At the r²SCAN level, the (021) surface of Hf3ZrO [Cm] shows a surface energy of 2.00 J m⁻².

According to r²SCAN, the (001) face of LaCuS2 [P21/c] has a surface energy of 0.61 J m⁻².

At the r²SCAN level, the (021) face of CuCd8In15Br32 [Cm] shows a surface energy of 0.13 J m⁻².

At the r²SCAN level, the (001) face of Y2IrGe2 [C2/m] shows a surface energy of 1.14 J m⁻².

According to r²SCAN, the (123) face of AgCuHgSnTe4 [I-4] has a surface energy of 0.33 J m⁻².

At the r²SCAN level, the (010) face of Pb3Bi(PO4)3 [Cc] shows a surface energy of 0.59 J m⁻².

According to r²SCAN, the (11-26) face of MgZrO3 [R3c] has a surface energy of 1.78 J m⁻².

According to r²SCAN+rVV10, the (010) face of ordered Hf0.875Ti0.125O2 [P1] has a surface energy of 1.57 J m⁻².

At the r²SCAN+rVV10 level, the (021) face of Ba2YInTe5 [Cmc21] (remark: perhaps lowered by a distortion) shows a surface energy of 0.54 J m⁻².

According to r²SCAN+rVV10, the (100) face of HfZr2Rh3 [Cmcm] has a surface energy of 2.21 J m⁻².

At the r²SCAN+rVV10 level, the (102) surface of Sc3Ni2Ir [P4/mmm] (no spin) shows a surface energy of 2.03 J m⁻².

At the r²SCAN level, the (103) face of PbCeN [P4/nmm] shows a surface energy of 0.78 J m⁻².

According to r²SCAN+rVV10, the (101) face of Sn2(BF4)F3 [Pnma] has a surface energy of 0.17 J m⁻².

According to r²SCAN, the (212) face of ZrPt2Cu [P4/mmm] has a surface energy of 1.54 J m⁻².

At the r²SCAN level, the (110) face of B2 LiAg shows a surface energy of 0.70 J m⁻².

At the r²SCAN+rVV10 level, the (11-1) face of C6O10N10F2 [P21/c] shows a surface energy of 0.13 J m⁻².